r2SCAN+D3(BJ)-ATM predicts that Zn substituting for Ga in Ag2GaBO4 in I-4 (1 in 5) has a substitutional energy of 2.31 eV.
HSE06 predicts that CdSnTe2 in P4/mmm (remark: doubtful: it includes the strain energy of another functional's geometry) has a mixing energy relative to SnTe and CdTe in the Fm-3m structure of -6.005 meV per atom.
r2SCAN+D4 predicts that the (11-20) surface of hexagonal ordered Ba0.5Ca0.5As in P-6m2 (thickness t = 11.8 Å) has a calculated band-gap energy of 0.00 eV.
HSE06 predicts that the (110) surface of Nb5Ru3 in P4/mmm (4.5 Å film) has a calculated band-gap energy of 0.00 eV.
PET-OMat-S (machine-learned potential) predicts that monoclinic Sr2MgCd3Sb2Bi2 in Cm has an aggregate shear-wave velocity VS of 1.560 km/s and a Debye temperature (elastic) of 163.0 K.
r2SCAN gives a neutral V_Si center in cubic K2SiH6 in Fm-3m (36-atom host supercell, chemical potentials taken from the elemental phases) a defect formation enthalpy ΔHf of 2.01 eV.
r2SCAN gives the (11-20) surface of hexagonal Hf4AuC2P in P-6m2 (thickness t = 5.0 Å) a mean nearest-neighbor separation of 2.318 Å, a slab thickness d between the centres of the outermost atoms of 3.821 Å and a smallest interatomic separation of 2.123 Å.
LDA gives a neutral Sn_Pb center (site 1 of 2) in rhombohedral lead tin sulfide Pb3SnS4 in R-3m (32-atom host supercell, chemical potentials taken from the elemental phases) (remark: doubtful: it includes the strain energy of another functional's geometry) a defect formation enthalpy ΔHf of 0.20 eV.
r2SCAN predicts that monoclinic Cd4ZnSTeSe3 in C2 has a hole conductivity effective mass (directional harmonic mean) of 0.274 m0 and a mixing energy relative to Cd4ZnSTe4 and Cd4ZnSSe4 in the Imm2 structure of 5.613 meV per atom.
r2SCAN gives a neutral H_i center in orthorhombic ordered In0.8Ga0.2N in Imm2 (supercell of 30 atoms) a greatest distance moved by any host atom of 0.569 Å.
rVV10 gives monoclinic tantalum tin sulfide TaSn2S6 in C2/m a D(E) averaged from about 0.2 eV below to about 0.2 eV above EF of 0.231 states/eV per atom, a Voigt–Reuss–Hill shear modulus of 21.03 GPa, an aggregate Young's modulus Y (VRH) of 52.90 GPa and a Hill-averaged Poisson ratio of 0.258.
AM05 predicts that the (100) surface of SrMgZnGe2 in I-4m2 (4.4 Å film) has a calculated band-gap energy of 0.00 eV.
HSE06 predicts that the (11-20) surface of trigonal zirconium cobalt phosphide ZrCo2P2 in P-3m1 (thickness t = 7.3 Å) has a calculated band-gap energy of 0.00 eV.
HSE06 predicts that a neutral V_La center (site 1 of 3) in orthorhombic Ca-La-Pt compound CaLa3Pt2 in Pmc21 (24-atom host supercell, chemical potentials taken from the elemental phases) (remark: doubtful: it includes the strain energy of another functional's geometry) has a defect formation enthalpy ΔHf of 1.52 eV.
r2SCAN gives a neutral In interstitial in CsYIn2Br6 in R3 (30-atom cell) a total spin moment per cell of 1 μB and a maximum spin magnetic moment on a single atom of 0.244 μB.
optB88-vdW gives monoclinic Rh-Co-Ni compound Rh8CoNi in P2/m a D(E) averaged from about 0.4 eV below to about 0.4 eV above EF of 1.401 states/eV per atom, a DOS spin polarization near EF of -7.67 % and a maximum spin magnetic moment on a single atom of 1.649 μB.
PBEsol+SOC gives the (10-10) surface of hexagonal Fe6SiGe2 in P-62m (thickness t = 5.6 Å) a D(E) averaged from about 0.2 eV below to about 0.2 eV above EF of 0.890 states/eV per atom, a maximum spin magnetic moment on a single atom of 2.475 μB and a maximum absolute site-resolved orbital moment m_orb of 0.078 μB.
vdW-DF-cx predicts that a Mn_Sb center (5-fold site) in stibnite (Sb2S3) (1 in every 16 substituted) has a calculated occupied-unoccupied gap of 0.383 eV.
PBEsol gives a neutral B-on-Al antisite (site 1 of 2) in InAl2B2As5 in P1 (30-atom cell, from the pure elements) a defect formation enthalpy ΔHf of 1.47 eV.
PBEsol gives the (11-20) surface of hexagonal Fe-Co compound Fe7Co in P-6m2 (thickness t = 4.9 Å) (remark: doubtful) a mean nearest-neighbor separation of 2.278 Å, a slab thickness d between the centres of the outermost atoms of 3.489 Å and a smallest interatomic separation of 2.244 Å.
r2SCAN gives a neutral Mn_i center in rhombohedral SrB2MnO6 in R-3 (supercell of 40 atoms) a greatest distance moved by any host atom of 0.491 Å.
HISS gives a Na_Sr center in cubic ordered Sr0.5Ca0.5Ga2 in F-43m (dopant: Na, 12.5%) (remark: doubtful: the k-mesh, or the interpolation on it, may be too coarse) a D(E) averaged from about 0.4 eV below to about 0.4 eV above EF of 0.441 states/eV per atom.
BEEF-vdW predicts that tetragonal Ag-Zn-Al compound Ag4Zn5Al in P4/mmm has a D(E) averaged from about 0.2 eV below to about 0.2 eV above EF of 0.273 states/eV per atom.
r2SCAN predicts that a neutral V_As center (site 2 of 2) in monoclinic ordered NbAs0.5P0.5 in C2 (supercell of 36 atoms) has an average outward displacement of the defect's nearest neighbors of -0.010 Å and a greatest distance moved by any host atom of 0.062 Å.
r2SCAN+rVV10 predicts that PbSn3S4 in Pm has an electron band mass of 0.22 m0.
r2SCAN gives a Hf_Ba center in tetragonal barium lanthanum titanium oxide BaLaTi2O5 in P4/mmm (1 in every 4 substituted) a length of lattice vector a of 3.944 Å, a length of lattice vector c of 7.713 Å, a mean distance between the dopant and its 12 nearest neighbours of 2.600 Å and a per-atom volume change ΔV/V0 of -1.299 %.
HSE06+D3(BJ) gives a neutral V_S center (site 5 of 9) in trigonal Hf4ZrS9Te in P3m1 (supercell of 45 atoms) a D(E) averaged from about 0.4 eV below to about 0.4 eV above EF of 0.239 states/eV per atom.
r2SCAN predicts that a neutral V_Pd center in hexagonal strontium palladium telluride SrPdTe in P63/mmc (supercell of 24 atoms) has an average outward displacement of the defect's nearest neighbors of -0.064 Å and a greatest distance moved by any host atom of 0.064 Å.
PET-OMAD-S+D3(BJ) (machine-learned potential) predicts that orthorhombic rubidium calcium chloride RbCa2Cl5 in Immm has a Voigt–Reuss–Hill shear modulus of 15.82 GPa, an aggregate Young's modulus Y (VRH) of 40.57 GPa, a Hill-averaged Poisson ratio of 0.282, a speed of sound (longitudinal, polycrystalline) of 4.284 km/s, an aggregate shear-wave velocity VS of 2.360 km/s and a Debye temperature (elastic) of 267.6 K.
vdW-DF-cx predicts that YCuS2 in P3m1 has a calculated smallest valence-to-conduction band gap at the same k-point of 2.006 eV.
vdW-DF2 predicts that the (0 1 0) surface of monoclinic InBNP in Cm (thickness t = 6.0 Å) has an electron affinity (EA) of 4.46 eV.
HSEsol gives rhombohedral InSbO3 in R-3 a calculated smallest valence-to-conduction band gap at the same k-point of 4.171 eV.